First-principles data

According to r²SCAN, phosphorus substituting for silicon at the Σ3 (111)[1-10] symmetric tilt grain boundary in fluorite NiSi2 (on the Si site under the strongest compression, 1 solute/0.88 nm²) (remark: not checked against measurements) has a ΔE_seg from a substitutional site in bulk NiSi2 (negative = attractive) of -0.10 eV.
At the r²SCAN level, B substituting for Si at the coincidence interface of Si-terminated NiSi2(111) with O-terminated α-quartz SiO2(0001) (one solute atom per 0.88 nm², matched at 7:4 surface cells, rotated by 19.1°, SiO2 strained by 2.4% and 2.4%) (remark: not checked against measurements; an idealized interface, with no sites tried inside the SiO2; the partner has distorted) shows an E_seg at the most stable segregation site, relative to a substitutional site in bulk NiSi2 (negative if bound) of -1.05 eV.